Calculated properties

formula; symmetry; case; functional; remark; result
alpha-cristobalite SiO2(101) with 4.9 surface Si-H sites/nm²; -; reaction Si-H* + HfCl4 → Si-Cl* + HfHCl3, 1.63 nm² cell, gas at 10 Pa; transition-state theory on optB88-vdW//r2SCAN+rVV10; r2SCAN+rVV10 missed its lab check on sticking probabilities; "Arrhenius activation energy referenced to the adsorbed state at 250 °C 1.12 eV; log10 k_fwd (k_fwd in s⁻¹, adsorbed reactant) at 250 °C 0.9; log10 of the reverse rate constant in s⁻¹ at 250 °C 10.7; log10 γ (γ = reaction probability per collision) at 250 °C -11.5"
bare Ru(0001); -; "trichloro(cyclopentadienyl)hafnium adsorbed on a full inhibitor layer of acetylacetone (enol) (bound by Hacac → C5H7O2* + ½ H2; 2.5 per nm²), 1.57 nm² cell"; rev-vdW-DF2//r2SCAN+rVV10; not checked against measurements; molecular adsorption energy (negative if bound) -0.64 eV
decomposition of surface-bound NHN to surface-bound N2 and hydrogen adatom on Mo(321); -; -; rev-vdW-DF2; -; "length of the breaking N-H bond in the transition state 1.35 angstrom; rigid-slab imaginary frequency at the first-order saddle point, given as a positive number 1251 cm⁻¹; net Bader charge on the adsorbate in the activated complex -1.51 e; zero-point energy contribution to the forward activation barrier -0.15 eV"
BN; F-43m; substitutional Zn on the B site at the (111) intrinsic stacking fault, charge -1; HSE06 on r2SCAN geometries; not checked against measurements; dopant segregation energy at the site closest to the fault plane, taken from the side of the polar fault with the lower dopant energy, negative values meaning segregation is favored -0.284 eV
gas-phase dissociative electron attachment e⁻ + PMe → P + CH3⁻; -; -; ωB97M-V//ωB97X-D3(BJ); not checked against measurements; 0 K thermochemical threshold energy 2.74 eV
hydrogen-terminated silicon (110) surface with one H atom on each topmost Si; -; reaction Si-H* + SiMe3(NMe2) → Si-NMe2* + SiHMe3 (SiMe3(NMe2) = (dimethylamino)trimethylsilane), 1.25 nm² cell; rev-vdW-DF2//r2SCAN+rVV10; r2SCAN+rVV10 missed its lab check on barriers; "reaction barrier from the adsorbed state 2.20 eV; transition-state energy relative to the separated reactants 1.76 eV"
the gas-phase dissociative ionization e⁻ + Ti(vinyl)Cl3 → TiCl3⁺ + C2H3 + 2 e⁻; -; -; ωB97M-V//ωB97X-D3(BJ); not checked against measurements; 0 K thermochemical threshold energy 11.57 eV
a-In–Ga–Zn–O with cation ratio In:Ga:Zn = 1:1:2; -; 18 Ga atoms, defect-free, quenched sample 1; r2SCAN meta-GGA; "such values missed their lab check; a learned potential made the glass"; "absolute gallium-71 quadrupolar coupling C_Q averaged over all gallium atoms 16.6 MHz; average absolute nuclear quadrupole coupling constant (C_Q) of ⁷¹Ga for the 15 sites with 4-fold oxygen coordination 16.3 MHz; average absolute nuclear quadrupole coupling constant (C_Q) of ⁷¹Ga for the 3 sites with 5-fold oxygen coordination 17.6 MHz"